At the SCAN level, γ-Si3N4 (Fd-3m) (remark: doubtful: it includes the strain energy of another functional's geometry) shows a ΔE relative to P63/m of 160.5 meV/atom.
According to DFT-PBE, Ge3N4 (I-43d) has a ΔE relative to P63/m of 58.42 meV/atom.